First-principles data

| formula | case | functional | remark | result |
|---|---|---|---|---|
| near-interface Si dangling-bond defect (two Ge neighbors, one O neighbor) in HfO2/SiO2/strained Si0.75Ge0.25(001) (lattice-matched in plane to Si) | 0.4 Å into the Si0.75Ge0.25 from interface 4, the lower (001) face of Si0.75Ge0.25 against SiO2, total charge 0, reaction: Si• + H2 → Si-H + H | LC-ωPBE | one path at one site in one model; the released atom ends up bonded, not free; the same calculation in HSE06 missed its lab check | initial-state energy, E_IS, with the lone neutral dangling bond and H2 in the gas phase as the energy zero -0.11 eV; E_TS − E(DB⁰) − E(H2, gas) 0.86 eV; asymptotic reaction energy (separated reactants to separated products) 0.76 eV |
| ZrO2 with the monoclinic P21/c structure and dual cation substitution by La (6.25%) and V (6.25%) | stress-free, Zr28La2V2O64 SQS supercell, one configuration | r²SCAN+rVV10 | - | average AIM (Bader) charge of La 2.15 e; average AIM (Bader) charge of Zr 2.68 e; average AIM (Bader) charge of V 2.35 e; average AIM (Bader) charge of O -1.31 e |
| amorphous mixed oxide of indium, gallium and zinc in the atomic proportions 10:1:1 | In atom (bonded to 6 O at 2.12 to 2.20 Å), non-defective cell, melt-quench realization 1 | DFT-r2SCAN | such values missed their lab check, which had only other elements; a learned potential made the glass | C_Q(¹¹⁵In) 111 MHz; η_Q 0.04 |
| interstitial C near the SiO2/4H-SiC interfaces on both polar faces | 0.6 Å into the amorphous SiO2 from interface 2, the C face, (000-1), of 4H-SiC against SiO2, bonded to 1 C + 2 O at charge +2, bonded to 1 C + 1 H + 1 O + 1 Si at charge -2 | HISS | one site in one model; shallow levels aren't counted; includes a wider rearrangement of the stack | stable charge state in the p-type limit (E_F at the top of the 4H-SiC valence band) 2 e; equilibrium charge state at E_F = E_C in 4H-SiC 0.00 e |
| gaseous NbCl4(NH3) | name: amminetetrachloroniobium | ωB97M-V//ωB97X-D3(BJ) | not checked against measurements | AIE 7.51 eV |
| m-hafnia | (Si(Hf) + H(i)) complex, charge +1, atom: O with 1 H at 0.99 Å, 3 Hf at 2.18 to 2.31 Å and 1 O at 2.69 Å, 1.0 Å from the defect | DFT-r2SCAN | - | O Bader charge q (ground state) -1.39 e; O Bader charge variation ΔQ with respect to the perfect lattice -0.04 e |
| Mo(110) + 0.5 ML O (2×1, 3-fold hollow) + 14.3 F(ads) per nm² | in-plane supercell area: 1.12 nm2 | r²SCAN+rVV10 | a rebuilt layer, which a real surface needn't reach; this method missed its lab check on level shifts | work function 6.75 eV; work function change relative to the unmodified surface 1.58 eV |
| a-GaZnO (Ga:Zn = 1:5) | O atom (bonded to 4 Zn at 1.92 to 1.97 Å), non-defective cell, melt-quench realization 2 | HSE06 on r²SCAN geometries | such values missed their lab check; a learned potential made the glass; the sign means little, as η is near 1 | C_Q(¹⁷O) 1.60 MHz |